gaseous ZrCp(OH), name: (cyclopentadienyl)(hydroxo)zirconium; r²SCAN-D4//ωB97X-D3(BJ) (remark: not checked against measurements); IE_v: 5.94 eV; adiabatic ionization potential: 5.90 eV; vertical electron affinity EA_v: 0.33 eV
gas-phase dissociation SeH(OiPr) → SeH + OiPr; r²SCAN-D4//ωB97X-D3(BJ) (remark: not checked against measurements); energy required to break the bond at T = 0 K: 2.05 eV
AlN(0001) with three NH2 and one NH3 per four surface Al atoms, reaction N-H* + MoCl5 → N-MoCl4* + HCl, 1.00 nm² supercell, gas pressure 10 Pa; transition-state theory on rev-vdW-DF2//r²SCAN+rVV10 (remark: not checked against measurements; other bonds change too; the polar slab has an unscreened field); Arrhenius activation energy for desorption of the gaseous product at 250 °C: 0.32 eV; lg(k_des/s⁻¹) for gaseous product desorption, T = 250 °C: 11.4
amorphous In-Ga-Zn-O (In:Ga:Zn = 2:1:1), O atom (of a hydroxyl; neighbours Ga at 1.87 Å (which has 4 O), Ga at 1.94 Å (6 O); H at 1.007 Å; 1.01 Å from the defect) at interstitial H (charge +1; as a hydroxyl; nearest metals Ga at 2.3 Å, In at 2.4 Å, Ga at 2.5 Å, Ga at 2.8 Å and In at 3.0 Å), 1 eV broadening applied, energy calibrant: measured ZnO peak; r²SCAN with half a core hole (remark: not checked against measurements; a learned potential made the glass); σ_peak of the O K-edge absorption (single peak): 1.44 Mb
zinc-blende AlAs in F-43m, Ta on Al's site, neutral, 2 unpaired electrons, 1e20 defects/cm³; HSE06 (partly with r²SCAN force constants) + T-matrix and Boltzmann transport (remark: the same calculation in r2SCAN missed its lab check; leaves out scattering by the defect's spin or reorientation); mean defect scattering rate of 0.5 THz phonons: 0.089 ns⁻¹; mean defect scattering rate of 1 THz phonons: 2.3 ns⁻¹; mean defect scattering rate of 1.5 THz phonons: 49 ns⁻¹; mean defect scattering rate of 2 THz phonons: 190 ns⁻¹; mean defect scattering rate of 3 THz phonons: 67 ns⁻¹; mean defect scattering rate of 4 THz phonons: 54 ns⁻¹
amorphous In-Ga-Zn-O (In:Ga:Zn = 10:1:1), O atom (neighbours Zn at 1.99 Å (which has 4 O), In at 2.17 Å (5 O), In at 2.28 Å (6 O), In at 2.38 Å (6 O); 2.6 Å from the defect) at an O vacancy (charge +2; the missing O was bonded to 3 In; nearest metals In at 2.4 Å, In at 2.6 Å, In at 2.9 Å, In at 2.9 Å and Zn at 3.2 Å); LAK ΔSCF on r²SCAN geometries (remark: not checked against measurements; a learned potential made the glass; without the cell's charged background, about 0.2 eV higher per unit of positive charge); O 1s chemical shift in binding energy, referenced to the average of all O sites in the defect-free film: 0.46 eV
α-cristobalite SiO2(101) surface with 4.9 single silanol groups per nm², C atom (in a molecule with no bond to the surface; bonded to H and 2 C; one of 4 alike) of intact adsorbed benzotriazole, surface coverage 0.61 nm⁻²; PBEsol ΔSCF on r²SCAN+rVV10 geometries (remark: not checked against measurements); core-level C 1s binding-energy shift (relative to C bonded to H and 2 C in gaseous benzotriazole, 1.38 and 1.41 Å from its heavy neighbours): -0.07 eV
clean TiN(100), (dimethylamino)trimethylsilane adsorbed, simulation cell cross-section 1.16 nm²; RPBE//r²SCAN+rVV10 (remark: not checked against measurements); adsorption energy of the intact molecule, negative when bound: 0.67 eV
a-In-Ga-O (cation ratio In:Ga = 1:5), O atom (bonded to 3 Ga; 3.43 Å from the defect) at an O vacancy (charge +2; the missing O was bonded to 3 Ga; nearest metals Ga at 2.1 Å, Ga at 2.6 Å, Ga at 2.7 Å, Ga at 3.1 Å and Ga at 3.4 Å); r2SCAN (remark: not checked against measurements; a learned potential made the glass; includes a lasting rearrangement of the glass; without the cell's charged background, about 0.2 eV higher per unit of positive charge; with the core hole its sign may differ); O 1s binding energy shift in the initial-state approximation, relative to the O mean in the pristine film: -0.62 eV; change in the atom's initial-state O 1s binding energy on introducing the defect: -0.33 eV
beta-gallia in C2/m, iron interstitial defect; r2SCAN; minimum Fe–O interatomic distance in charge state +5: 1.84 Å; minimum Fe–O interatomic distance in charge state +4: 1.87 Å; minimum Fe–O interatomic distance in charge state +3: 1.86 Å; minimum Fe–O interatomic distance in charge state +2: 1.77 Å; minimum Fe–O interatomic distance in charge state +1: 1.81 Å
amorphous Ta2O5 surface at a coverage of 4.7 OH per nm², O atom (in Cl2HHfO; bonded to H and Hf; accepting an H bond from O) of the adsorbed product of the step O-HfCl3* + H2O → O-HfCl2(OH)* + HCl (earlier: HfCl4 binds at O-H and loses Cl as HCl), surface coverage 0.79 nm⁻²; r²SCAN ΔSCF on r²SCAN+rVV10 geometries (remark: not checked against measurements; one small patch, and a learned potential made the glass; the surface is metastable, as it has a lower form; the product may have lower forms); O 1s CLS relative to O coordinated to 2 H in an isolated H2O molecule: -3.74 eV; initial-state part of BE(O 1s) − BE(1s of O bonded to 2 H in H2O gas): -0.63 eV; O 1s final-state shift (screening part only) vs. O bonded to 2 H in H2O(g): -3.11 eV
gas-phase ion-pair formation e⁻ + Ir(MeCp) → Ir⁻ + MeCp⁺ + e⁻; r²SCAN-D4//ωB97X-D3(BJ) (remark: not checked against measurements; a ground state's spin is unsure); thermodynamic threshold energy at 0 K: 9.25 eV
wurtzite AlN co-doped with Zn (8.33% of cation sites) and Si (8.33% of cation sites), zero stress, one Al40Zn4Si4N48 SQS supercell, best unconstrained minimum-energy path found for switching 48 f.u.; r²SCAN+rVV10; transition-state volume per cation: 21.17 Å3; transition-state c/a ratio: 1.625; calculated E_gap (at the transition state): 3.55 eV
the gas-phase ion-pair formation e⁻ + Ru(CO)4(thf) → Ru(CO)4⁻ + THF⁺ + e⁻, thf: tetrahydrofuran; r²SCAN-D4//ωB97X-D3(BJ) (remark: not checked against measurements); thermodynamic threshold energy at 0 K: 7.50 eV
elementary step SiH3Br* + * → SiH3* + Br* on Mo3Si(110) with Si termination; rev-vdW-DF2 (remark: not checked against measurements); ΔEr (each adsorbed species calculated separately): -0.06 eV
Ta (tantalum metal) in Im-3m, pure shear stress on the (110) plane in the [001] direction; r2SCAN (remark: past the first instability in r2SCAN); ε⊥ (normal to the slip plane) at shear strain γ = 17.5%: 2.1 %; ε⊥ (normal to the slip plane) at shear strain γ = 21%: 3.5 %; ε⊥ (normal to the slip plane) at shear strain γ = 24.5%: 5.0 %; ε⊥ (normal to the slip plane) at shear strain γ = 28%: 6.8 %; ε⊥ (normal to the slip plane) at shear strain γ = 31.5%: 8.9 %; ε⊥ (normal to the slip plane) at shear strain γ = 35%: 10.5 %
an isolated pair of neutral Be and Tl atoms, lowest electronic state found, relative to the separate atoms; scalar-relativistic PBE0 (remark: not checked against measurements; lacks spin-orbit coupling, which matters here); pair interaction energy at an interatomic distance of 1.3 Å: 14.84 eV; pair interaction energy at an interatomic distance of 1.4 Å: 10.02 eV; pair interaction energy at an interatomic distance of 1.5 Å: 6.727 eV; pair interaction energy at an interatomic distance of 1.6 Å: 4.477 eV; pair interaction energy at an interatomic distance of 1.8 Å: 1.885 eV; pair interaction energy at an interatomic distance of 2 Å: 0.392 eV
F_Ni in the outermost plane of δ-Ni2Si(100) (Ni termination), unit cell with b < a < c, F leaves the site during geometry optimization; r²SCAN+rVV10 on rescaled rev-vdW-DF2 geometries (remark: the same calculation in rev-vdW-DF2 missed its lab check on pure metals; the clean slab may be magnetic); substitution energy with F referenced to HF(g) − ½ H2(g) and Ni to ferromagnetic bulk Ni: -0.90 eV
low-density non-crystalline InGaZnO4 (mass density 5.24 g/cm³), Zn atom (bonded to 4 O at 1.91 to 2.09 Å), undefected host, quenched structure no. 1; r²SCAN with semicore states (remark: such values missed their lab check; a learned potential made the glass); nuclear quadrupole coupling constant C_Q of ⁶⁷Zn: -16.7 MHz
O vacancy with added 2 H near the interface of Si4O5N2 on Si(001), at a depth of 0.3 Å in amorphous Si4O5N2 from interface 1; HISS (remark: one site in one model; not checked against measurements); total detachment energy of 2 H to free atoms at unchanged charge state 0: 5.31 eV; binding energy (positive if bound) relative to 2 free H atoms (Fermi level at the VBM of Si): 5.31 eV; binding energy (positive if bound) relative to 2 free H atoms (Fermi level at mid-gap of Si): 5.31 eV; binding energy (positive if bound) relative to 2 free H atoms (Fermi level at the CBM of Si): 5.31 eV
CH3CH* → CH2CH* + H* on Ru(0001); r²SCAN+rVV10//rev-vdW-DF2 (remark: not checked against measurements); ΔEr (each adsorbed species calculated separately): -0.40 eV
individual Sb atom on the (100) surface of Cu; r²SCAN+rVV10; adatom–surface-atom exchange energy: 0.742 eV
freestanding Hf0.5Zr0.5O2 membrane with (111) faces and 5 cation layers, derived from the monoclinic P21/c polymorph, Hf and Zr occupying alternate planes, -1.5% equibiaxial strain, adsorbate-free; r²SCAN on r²SCAN+rVV10 geometries (remark: not checked against measurements); surface energy σ (mean of both faces, relative to the equally strained crystal): 1.35 J m-2; formation energy from unstrained monoclinic (P21/c) bulk: 424.3 meV per cation; total energy of the uncleaved crystal at matching strain relative to that of undeformed monoclinic bulk (space group P21/c): 23.5 meV per cation; absolute vacuum-level difference between the two surfaces: 0.03 eV
H interstitial at the a-SiO2/a-InGaZnO4 interface, structural model 2, amorphous InGaZnO4 layer, 3.1 Å away from interface 1, bonded to 1 oxygen when the charge is +1 and to 1 zinc when it is -1, Fermi level at the top of the valence band of amorphous InGaZnO4, with respect to H2 molecules; HSE06 (remark: one site in one model; not checked against measurements); defect formation energy in charge state +1: -3.14 eV
aqueous-phase silicon–nitrogen bond hydrolysis assisted by H3PO4 in silicon nitride modeled as the SiF3-NHSiH3 cluster, 1 M etchant, 3 more waters treated explicitly, associative channel; DLPNO-CCSD(T)/CBS//B3LYP-D4 plus ωB97M-V/SMD solvation (remark: this method missed its lab check); G_rel of the 4th intermediate (adduct, 25 °C, separated reactants as reference): -14.8 kJ/mol; free-energy difference at 25 °C (fifth transition state, with Si–O cleavage, minus separated reactants): 17.8 kJ/mol; Gibbs free energy at 25 °C of adduct intermediate Int5 referenced to the infinitely separated reactants: -1.9 kJ/mol; Gibbs free energy of the product complex relative to the separated reactants at 25 °C: -10.7 kJ/mol
reaction Al(C2H5)(Cp)* → Al(Cp)* + C2H5* on Al-terminated Al3Ta(110); optB88-vdW//rev-vdW-DF2 (remark: this method puts whole depositions too far uphill); ΔEr (each adsorbed species calculated separately): 0.10 eV
clean β-Si3N4(0001) surface, N atom (bonded to 3 H, and to Si of the surface; donating 2 H bonds to N) of intact adsorbed NH3, surface coverage 0.67 nm⁻²; PBEsol ΔSCF on r²SCAN+rVV10 geometries (remark: not checked against measurements; the surface is metastable, as it has a lower form); N 1s CLS relative to N coordinated to 3 H in an isolated NH3 molecule: 0.76 eV
an isolated pair of neutral Br and Hg atoms, lowest electronic state found, relative to the separate atoms; scalar-relativistic MP2 (remark: not checked against measurements); pair interaction energy at an interatomic distance of 1.8 Å: 6.197 eV; pair interaction energy at an interatomic distance of 2 Å: 1.718 eV; pair interaction energy at an interatomic distance of 2.2 Å: -0.045 eV; pair interaction energy at an interatomic distance of 2.4 Å: -0.577 eV
a-In-Ga-O (cation ratio In:Ga = 1:1), Ga atom (bonded to 5 O at 1.88 to 1.94 Å), undefected host, quenched structure no. 3; r2SCAN (remark: such values missed their lab check; a learned potential made the glass); gallium-71 quadrupolar coupling C_Q: 9.3 MHz; quadrupole asymmetry parameter η: 0.16
interstitial B at the Σ5 (310)[001] symmetric tilt grain boundary in bcc Mo, 0.31 nm² of boundary per B atom, tensile test along the boundary normal at T = 0 K, in-plane lattice constants held fixed, 52-site bicrystal, shortest in-plane dimension 5.2 Å, boundary separation 13 Å; PBEsol (remark: not checked against measurements; usually a few % past an instability); theoretical tensile strength (peak normal stress): 33.5 GPa
cubic Y2O3 in Ia-3, vacancy of O, net spin 1 μB at charge +1 and 0 μB at charge 0; DD-r²SCAN; configuration coordinate displacement ΔQ for the +1/0 transition: 1.72 amu^½ Å; largest shift in atomic position between the relaxed +1 and 0 charge states: 0.08 Å
two-atom system of uncharged Cd and Ta in free space, lowest-energy state found, with respect to the isolated atoms; scalar-relativistic PBE0 (remark: not checked against measurements; lacks spin-orbit coupling, which matters here); pair interaction energy at an interatomic distance of 1.8 Å: 9.670 eV; pair interaction energy at an interatomic distance of 2 Å: 4.288 eV; pair interaction energy at an interatomic distance of 2.2 Å: 1.702 eV; pair interaction energy at an interatomic distance of 2.4 Å: 0.504 eV; pair interaction energy at an interatomic distance of 2.6 Å: -0.040 eV; pair interaction energy at an interatomic distance of 2.8 Å: -0.262 eV